Q: What does MACE-MPA-0 (machine-learned potential) give for Cr4In (space group P-1)?
A: The maximum zone-centre phonon frequency ω$_{max}$ of the modelled cell is 229.2 cm-1.

Task: estimate the r2SCAN+D3(BJ) result for Y2Cl2IBr3 (space group P1).
Answer: maximum zone-centre phonon frequency ω$_{max}$ of the modelled cell 260.4 cm-1 and excess enthalpy over a mechanical mixture of C2/m YClBr$_{2}$ and C2/m YClI$_{2}$ 2.672 meV/atom

Q: What does GFN1-xTB (tight binding) give for Al$_{3}$InP$_{3}$As (space group Amm2)?
A: The maximum zone-centre phonon frequency ω$_{max}$ of the modelled cell is 374.8 cm-1.

Task: estimate the DFT (r2SCAN) result for ordered Si$_{0.5}$Ge$_{0.5}$O$_{2}$ (space group Cm).
Answer: maximum zone-centre phonon frequency ω$_{max}$ of the modelled cell 1096 cm-1 and excess enthalpy over a mechanical mixture of I$\bar{4}$ SiO$_{2}$ and I$\bar{4}$ GeO$_{2}$ 9.887 meV/atom

Q: What does DFT (PBEsol) give for Pb3SSe2 (space group C2/m)?
A: The maximum zone-centre phonon frequency ω$_{max}$ of the modelled cell is 200.2 cm-1.

Task: estimate the PET-MAD-S 1.6 (machine-learned potential) result for Sc$_{3}$PS$_{2}$ (space group C2/m).
Answer: maximum zone-centre phonon frequency ω$_{max}$ of the modelled cell 350.4 cm-1

Q: What does DFT (r2SCAN) give for Bi$_{2}$AgPO$_{6}$ (space group P2/m)?
A: The maximum zone-centre phonon frequency ω$_{max}$ of the modelled cell is 596.0 cm-1.

Q: What does DFT (PBEsol) give for the silver gallium selenide AgGaSe$_{2}$ (space group P4$_{2}$/m)?
A: The maximum zone-centre phonon frequency ω$_{max}$ of the modelled cell is 280.5 cm-1.

Task: estimate the DFT (r2SCAN) result for Hg$_{2}$CdZn$_{3}$Se$_{4}$Te$_{2}$ (space group Cm).
Answer: maximum zone-centre phonon frequency ω$_{max}$ of the modelled cell 200.5 cm-1 and excess enthalpy over a mechanical mixture of P3m1 Cd$_{2}$HgSe$_{2}$Te and P3m1 Zn$_{2}$HgSe$_{2}$Te 8.411 meV/atom

Task: estimate the DFT (LDA) result for AuK$_{3}$SeS (space group R3c).
Answer: maximum zone-centre phonon frequency ω$_{max}$ of the modelled cell 349.2 cm-1 and excess enthalpy over a mechanical mixture of R$\bar{3}$c K$_{3}$AuSe$_{2}$ and R$\bar{3}$c K$_{3}$AuS$_{2}$ 1.972 meV/atom

Task: estimate the PET-OMat-S (machine-learned potential) result for Ru5Co (space group P4/mmm).
Answer: maximum zone-centre phonon frequency ω$_{max}$ of the modelled cell 235.4 cm-1

Task: estimate the DFT (PBEsol) result for zinc-blende GaSb.
Answer: maximum zone-centre phonon frequency ω$_{max}$ of the modelled cell 215.2 cm-1

Q: What does DFT (PBEsol) give for GaAgTeS (space group I2$_{1}$2$_{1}$2$_{1}$)?
A: The maximum zone-centre phonon frequency ω$_{max}$ of the modelled cell is 313.4 cm-1 and the excess enthalpy over a mechanical mixture of I$\bar{4}$2d AgGaS$_{2}$ and I$\bar{4}$2d AgGaTe$_{2}$ is 37.81 meV/atom.

Q: What does AM05 give for the strontium iron osmium oxide SrFeOsO$_{6}$ (space group P312) (remark: doubtful)?
A: The maximum zone-centre phonon frequency ω$_{max}$ of the modelled cell is 695.6 cm-1, the largest local magnetic moment (spin contribution) is 1.272 μ_B and the excess enthalpy over a mechanical mixture of P$\bar{3}$1m SrOs$_{2}$O$_{6}$ and P$\bar{3}$1m SrFe$_{2}$O$_{6}$ is -76.64 meV/atom.

Task: estimate the hybrid DFT (HSE06) result for IrCdRbBrCl$_{5}$ (space group P1).
Answer: maximum zone-centre phonon frequency ω$_{max}$ of the modelled cell 322.5 cm-1 and excess enthalpy over a mechanical mixture of P312 RbCdIrCl$_{6}$ and P312 RbCdIrBr$_{6}$ -0.002 meV/atom

Q: What does DFT (r2SCAN) give for Ga4AlInAs2Sb4 (space group C2, no. 5)?
A: The maximum zone-centre phonon frequency ω$_{max}$ of the modelled cell is 332.5 cm-1 and the excess enthalpy over a mechanical mixture of Imm2 Ga$_{2}$AlAsSb$_{2}$ and Imm2 Ga$_{2}$InAsSb$_{2}$ is -0.250 meV/atom.

Q: What does DFT (PBEsol) give for the strontium cadmium fluoride SrCdF$_{4}$ (space group Cmc2$_{1}$)?
A: The maximum zone-centre phonon frequency ω$_{max}$ of the modelled cell is 457.4 cm-1.

Task: estimate the DFT (r2SCAN) result for Zn$_{4}$MgSeS$_{2}$Te$_{2}$ (space group Cm).
Answer: maximum zone-centre phonon frequency ω$_{max}$ of the modelled cell 337.5 cm-1 and excess enthalpy over a mechanical mixture of Cm MgZn$_{4}$Se$_{3}$Te$_{2}$ and Cm MgZn$_{4}$S$_{3}$Te$_{2}$ -5.863 meV/atom

Task: estimate the hybrid DFT (HSE06) result for CrRbTeS (space group Cm).
Answer: maximum zone-centre phonon frequency ω$_{max}$ of the modelled cell 304.1 cm-1, largest local magnetic moment (spin contribution) 3.211 μ_B and excess enthalpy over a mechanical mixture of R3m RbCrS$_{2}$ and R3m RbCrTe$_{2}$ 63.40 meV/atom

Task: estimate the SevenNet-l3i5 (machine-learned potential) result for L12 FePd3 (space group Pm-3m).
Answer: maximum zone-centre phonon frequency ω$_{max}$ of the modelled cell 226.1 cm-1

Q: What does DFT (PBEsol) give for the Na-Zr-Rh-Sn compound NaZrRhSn (space group F$\bar{4}$3m)?
A: The maximum zone-centre phonon frequency ω$_{max}$ of the modelled cell is 294.3 cm-1.

Q: What does EAM (force field) give for the Cu-Ag compound CuAg$_{2}$ (space group Fmmm) (remark: doubtful: the cells may differ in a second way, such as a distortion that only some of them made, so their differences needn't come from the stated change)?
A: The maximum zone-centre phonon frequency ω$_{max}$ of the modelled cell is 190.6 cm-1.

Q: What does DFT (r2SCAN) give for ordered In$_{0.5}$Ga$_{0.5}$P (space group Cmmm)?
A: The maximum zone-centre phonon frequency ω$_{max}$ of the modelled cell is 379.3 cm-1 and the excess enthalpy over a mechanical mixture of P42/mnm GaP and P42/mnm InP is 18.00 meV/atom.

Q: What does hybrid DFT (HSE06) give for HfV3S6 (space group R-3)?
A: The maximum zone-centre phonon frequency ω$_{max}$ of the modelled cell is 433.0 cm-1.

Q: What does HSE12+SOC give for Pt$_{2}$RbKCs$_{2}$C$_{4}$ (space group Cm) (remark: doubtful: differences from other cells or methods may come from unequal k-meshes, smearings or other settings)?
A: The maximum zone-centre phonon frequency ω$_{max}$ of the modelled cell is 1911 cm-1.

Task: estimate the DFT (r2SCAN) result for AcInTe2 (space group P21/m).
Answer: maximum zone-centre phonon frequency ω$_{max}$ of the modelled cell 150.9 cm-1

Task: estimate the DFT (r2SCAN) result for the lithium silver selenide LiAgSe (space group Pmn2$_{1}$).
Answer: maximum zone-centre phonon frequency ω$_{max}$ of the modelled cell 384.6 cm-1

Q: What does DFT (PBEsol) give for SiSO (space group I2$_{1}$2$_{1}$2$_{1}$)?
A: The maximum zone-centre phonon frequency ω$_{max}$ of the modelled cell is 948.1 cm-1.

Q: What does DFT (LDA) give for SbAsOS$_{2}$ (space group Cmc2$_{1}$)?
A: The maximum zone-centre phonon frequency ω$_{max}$ of the modelled cell is 612.0 cm-1.

Q: What does HSE12 give for Cs2NbF4 (space group I4/mmm) (remark: doubtful: this method may have relaxed the cell to another structure than the given one)?
A: The maximum zone-centre phonon frequency ω$_{max}$ of the modelled cell is 410.1 cm-1.

Task: estimate the PET-MAD-S 1.6 (machine-learned potential) result for rock-salt MgSe.
Answer: maximum zone-centre phonon frequency ω$_{max}$ of the modelled cell 333.9 cm-1

Task: estimate the hybrid DFT (HSE06) result for SnCuLiMgS$_{4}$ (space group I$\bar{4}$).
Answer: maximum zone-centre phonon frequency ω$_{max}$ of the modelled cell 374.7 cm-1 and excess enthalpy over a mechanical mixture of I$\bar{4}$2m MgCu$_{2}$SnS$_{4}$ and I$\bar{4}$2m MgLi$_{2}$SnS$_{4}$ 1.133 meV/atom